Computed values

Compound	Theory	Ideal work of separation [J/m2]	Shortest interatomic distance across the interface [Å]	Interface dipole potential [eV]
P42/nmc ZrO2(100) with a F-43m SiC(110) overlayer	r2SCAN+rVV10	2.27	1.64	1.86